When an O atom (bonded to 2 Ga and 1 Zn; to 2 Ga and 2 Zn without the defect; 3.52 Å from the defect) at interstitial H (charge -1; as a hydroxyl; nearest metals Zn at 2.4 Å, Zn at 2.5 Å, In at 2.7 Å, In at 3.0 Å and Zn at 3.1 Å) in a-InGaZnO (In:Ga:Zn = 5:1:3) is calculated with LAK on r2SCAN geometries (remark: such values missed their lab check; a learned potential made the glass; it may ionize in a larger cell; metals trap two of the electrons, and in HSE06 such forms are almost never as stable as charge +1), the ¹⁷O quadrupolar coupling constant C_Q is 4.42 MHz.
When the gas-phase ligand exchange TiHI3 + SiH4 → TiH2I2 + SiH3I is calculated with r2SCAN-D4//ωB97X-D3(BJ) (remark: not checked against measurements; the saddle lies below the separated products), the enthalpy of activation at 298 K (singlet pathway, from separated reactants) is 72.3 kJ mol⁻¹.
When Zn on Co's site in CoSi2 (space group Fm-3m) (rich limits set by the pure elements or spontaneous vacancies, ignoring other compounds) is calculated with DFT-r2SCAN (remark: not checked against measurements), the Zn impurity formation energy in the Co-rich limit, referenced to bulk Zn is 2.00 eV and the Zn impurity formation energy in the Si-rich limit, referenced to bulk Zn is 0.77 eV.
We ran DFT-r2SCAN on hydrogen interstitial (H_i) in a-In-Sn-Zn-O with In:Sn:Zn = 3:1:2 (Sn–H–Zn bridge in charge state -1, Sn–H 1.75 Å, H–Zn 2.03 Å, min. H···O separation 2.44 Å) (remark: a learned potential made the glass; this method's wavenumbers just missed their lab check) and found that its largest harmonic wavenumber of the hydrogen vibrations is 1777 cm-1 and its QTAIM charge of H is -0.41 e.
We ran DFT-HSE06 on Ge on Al's site next to Si on Al's site in alpha-Al2O3 (space group R-3c) (charge -1, spin 1/2, about C3 symmetry, nucleus: O with 3 Al at 1.80 to 1.87 Å and 1 Ge at 2.04 Å, 2.04 Å from the atom with the most spin, mean of 3 alike) (remark: this charge is never the stable one) and found that its ¹⁷O A-tensor eigenvalue of smallest magnitude is -0.01 MHz, its intermediate-magnitude principal value of the ¹⁷O hyperfine tensor is 10.2 MHz, its largest-magnitude principal value of the ¹⁷O hyperfine tensor is 12.3 MHz and its core-polarisation term of the isotropic ¹⁷O HFCC is 1.66 MHz.
We ran rev-vdW-DF2 with HSE06 band edges on interstitial Ru in zinc-blende CdTe (space group F-43m) (chemical potentials referenced to the elemental phases) (remark: a lower state may be missing; not checked against measurements) and found that its formation energy (EF = Eg/2) is 3.58 eV and its equilibrium charge state for a mid-gap Fermi level is 1 e.
We ran DFT-PBEsol on an ordered alloy with Bi substituting for 1 of 16 Cu atoms in Cu (space group Fm-3m) (neutral Im-3m Cu15Bi cell, [110] uniaxial tensile loading, all other stresses relaxed to zero) and found that its true stress at 10% tensile strain is 2.72 GPa.
We ran LC-ωPBE-D3(BJ)/SMD//B3LYP-D4 on Mo–O bond cleavage in MoO2(OH)-OMoO2OH (a cluster model of MoO3) by H2SO4 in aqueous solution (pathway with the new ligand coordinating to the metal first, 3 additional explicit waters, preformed etchant complex at 1 mol/L) (remark: this method missed its lab check; includes the metal's uptake of water; the metal may hold too few waters; forms with a further bridge, which can be much lower, were left out) and found that its relative free energy of the product complex (PC) at 25 °C, with the sum of the isolated reactants set to zero is 15.8 kJ mol⁻¹.
We ran r2SCAN+rVV10 on interstitial fluorine at the coincidence interface of NiAl(110) with a graphene bilayer (1.04 nm² per solute atom, 9:20 coincidence of surface unit cells, 30° in-plane rotation, strain in graphene of 0.8% and -1.2%) (remark: not checked against measurements; an idealized interface, with no sites tried inside the graphene) and found that its ΔEFS of an interstitial solute, bulk NiAl site to NiAl fracture surface (negative if bound) is -3.83 eV.
When Pd replacing Zr in monoclinic ZrO2 (total magnetic moment 1 μB for q = -1 and 0 μB for q = -2, metastable configuration at q = -1) is calculated with DD-r2SCAN (remark: the carrier changes its orbital on the way; from an extrapolated curve; such barriers missed their lab check, and real ones can be far lower), the classical barrier to electron trapping by the defect in charge state -1, from configuration-coordinate curves is 0.85 eV.
We ran TASK on r2SCAN geometries on InAlP2 (P-4m2) with Te on 6.25% of the P sites (1.4×10²¹ cm⁻³) (ordered alloy, periodic array of neutral dopants, at the undoped r2SCAN lattice, no spin-orbit coupling) (remark: not checked against measurements; the conduction band edge is ill-defined) and found that its energy shift on doping of the lowest component of the split conduction band minimum is -0.495 eV, its spectral weight of the lowest level of the split conduction band edge is 40 %, its change in energy on doping of the second-lowest level arising from the conduction band edge splitting is 0.064 eV, its spectral weight of the second-lowest CBM-derived level is 49 %, its shift of the third-lowest component of the split CBM relative to the undoped CBM is 0.280 eV and its spectral weight of level 3 (third-lowest in energy) of the split conduction band edge is 9 %.
We ran r2SCAN on HSE06 geometries on Ca on Ga's site next to Cl on O's site in β-Ga2O3 (space group C2/m) (charge +2, spin 1, on the Ga site with 4 O at a mean 1.84 Å and the O site with 3 Ga at a mean 1.91 Å, about C1 symmetry, nucleus: O with 2 Ga at 1.89 to 2.00 Å and 1 Ca at 2.18 Å, with the most spin) (remark: in a test radical the isotropic part was over 25% off the all-electron value) and found that its isotropic part of the ¹⁷O hyperfine tensor is -46.3 MHz and its anisotropic ¹⁷O hyperfine coupling constant b (A∥ = a + 2b) is -55.0 MHz.
When Sb replacing N in wurtzite AlN (space group P6_3mc) (spin magnetic moments of 0 and 1 μB in charge states +6 and +5, respectively) is calculated with DFT-r2SCAN (remark: one charge is never the lowest (negative U); an unsure charge correction; this method missed its lab check), the ε(6+/5+) − Ev is 0.18 eV and the Ec − ε(6+/5+) is 4.72 eV.
When H_Ni in the outermost plane of the ferromagnetic Ni(100) surface (H displaced to one side of the vacant site, energy includes forming the vacancy) is calculated with BEEF-vdW on rescaled rev-vdW-DF2 geometries (remark: the same calculation in rev-vdW-DF2 missed its lab check on pure metals), the substitution energy of H for Ni, H from gaseous ½ H2, Ni returned to ferromagnetic solid Ni is 0.27 eV and the energy change on moving the impurity to this site from an equivalent site 5.2 Å below the surface is -1.21 eV.
When the band of the Si-O stretch of OH bonded to Si (2 modes per cell) at the reacting site before the step O-H* + HfCl4 → O-HfCl3* + HCl on alpha-quartz SiO2(0001) carrying 9.7 geminal silanols per square nanometre (A_cell = 1.4 nm²) is calculated with rev-vdW-DF2 (remark: not checked against measurements), the infrared intensity I⊥ (per cell, field perpendicular to the surface plane) is 94 km/mol.
When the breaking of the Si-O bond in a cluster model of SiO2, Si(OSiH3)(OH)2-OSiH3, on reaction with F⁻ in the aqueous phase (microsolvated by 2 extra waters, 1 mol/L etchant, associative route) is calculated with PBE0-D3(BJ)/SMD//B3LYP-D4 (remark: this method missed its lab check), the Gibbs free energy of association of the separated reactants into the reactant complex at 25 °C is 2.1 kJ mol⁻¹, the Gibbs free energy change at 25 °C from the separated reactants to transition state 1 (Si-F bond-forming step) is 25.4 kJ mol⁻¹, the Gibbs free energy change for forming the intermediate adduct from the separated reactants at 25 °C is 17.6 kJ mol⁻¹, the ΔG of TS2 vs. separated reactants (Si–O cleavage, 25 °C) is 52.5 kJ mol⁻¹ and the relative free energy of the product complex (PC) at 25 °C, with the sum of the isolated reactants set to zero is 17.5 kJ mol⁻¹.
When the recoil ejection of Cl from the surface of initially bare Si(100), with buckled dimers (p(2×2)), then modified (added Cl: 10.2 per nm²) (kick along the outward normal to the Cl atom, which has 1 Cl-Si bond to the surface and is outermost, 1.18 nm² cell at 0 K, one trajectory after a recoil of 3.683 eV, the departing fragment being the kicked atoms with any ligands that hung on them, less any that have broken away) is calculated with r2SCAN molecular dynamics, the maximum force holding the departing fragment back is 2.64 eV/Å and the upward displacement of the departing fragment at the peak retarding force is 1.42 angstrom.
When a Ga atom (bonded to 4 O; to 5 O without the defect; 2.40 Å from the defect) at an O vacancy (charge 0; the missing O was bonded to 1 In and 2 Ga; nearest metals Ga at 1.7 Å, In at 1.8 Å, Ga at 2.4 Å, Ga at 3.4 Å and Ga at 3.4 Å) in amorphous In-Ga mixed oxide with a molar In-to-Ga ratio of 1:2 is calculated with HSE06 on r2SCAN geometries (remark: such values missed their lab check; a learned potential made the glass; it may ionize in a larger cell; the sign means little, as η is near 1), the ⁷¹Ga C_Q is -24.9 MHz.
We ran rev-vdW-DF2 on an ordered monolayer of the sulfonic acid C10H5F17O3S (R-SO3H → RSO3* + ½ H2, R = 1H,1H,2H,2H-perfluorodecyl) on bare Ta(110) (2.61 molecules per nm², 1 per cell) (remark: not checked against measurements) and found that its monolayer formation energy per molecule from the uncoated substrate and the vapor (negative values favorable) is -3.13 eV, its area-normalized reaction energy with respect to the uncoated substrate and the vapor (negative values favorable) is -8.2 eV/nm² and its φ (uncoated substrate) is 5.06 eV.
We ran ωB97X-D3(BJ) on gaseous SbH(tBu)2⁻ (doublet, anion of: bis(tert-butyl)hydridoantimony) (remark: the ion is at best metastable) and found that its stockholder (Hirshfeld) charge on Sb is -0.06 e, its Hirshfeld charge q of the H atom bonded only to the central Sb is -0.10 e, its Hirshfeld charge on each tert-butyl ligand is -0.42 e, its Sb Hirshfeld spin population is 0.48, its net Hirshfeld spin population at the lone H ligand of the central Sb is 0.02 and its Hirshfeld spin population on each tert-butyl ligand is 0.25.
When gaseous Hf(NMe2)2(OEt) (name: bis(dimethylamido)(ethoxo)hafnium) is calculated with G0W0@ωB97X-D3(BJ)//ωB97X-D3(BJ) (remark: not checked against measurements), the vertical ionization energy from occupied level 13 (counted from the HOMO, degenerate levels as one) is 15.3 eV, the vertical ionization energy from occupied level 14 (counted from the HOMO, degenerate levels as one) is 15.3 eV, the vertical ionization energy from occupied level 15 (counted from the HOMO, degenerate levels as one) is 15.6 eV, the vertical ionization energy from occupied level 16 (counted from the HOMO, degenerate levels as one) is 15.9 eV, the vertical ionization energy from occupied level 17 (counted from the HOMO, degenerate levels as one) is 16.0 eV and the vertical ionization energy from occupied level 18 (counted from the HOMO, degenerate levels as one) is 19.7 eV.
When the 3rd TS of Ga-P scission in GaP wet etching (etchant H3PO4, water solvent, cluster model Ga(OH)2(H2O)-PH2) (1 further explicit water, etchant at 1 mol/L, a path on which the metal first binds the new group; at this point: Ga-P breaks) is calculated with B3LYP-D4/C-PCM, the Ga–P distance to the leaving group is 3.228 angstrom and the absolute value of the imaginary frequency is 59 cm-1.
We ran r2SCAN+rVV10//rev-vdW-DF2 on SiH4 adsorbed on Cl-precovered (9.2 nm⁻²) Si-terminated TaSi2(10-12) (lateral cell area: 1.53 nm²) (remark: the same calculation in rev-vdW-DF2 missed its lab check on clean surfaces; the surface itself rearranges; an adsorbed state may be short-lived; the layer has a lower arrangement that the search missed; may include a further rebuilding of the surface; the layer is metastable) and found that its adsorption energy E_ads (negative = bound) is -0.19 eV.
When the 6-cation-layer rutile (P42/mnm) GeO2(100) slab in vacuum (2×2 supercell, 3 H2O adsorbed on each surface per 51 Å² cell) is calculated with r2SCAN+rVV10 (remark: not checked against measurements), the cation interlayer distance d_1,2, counted from the surface and averaged over the two sides of the slab is 2.216 angstrom, the cation interlayer distance d_2,3, counted from the surface and averaged over the two sides of the slab is 2.208 angstrom and the cation interlayer distance d_3,4, counted from the surface and averaged over the two sides of the slab is 2.207 angstrom.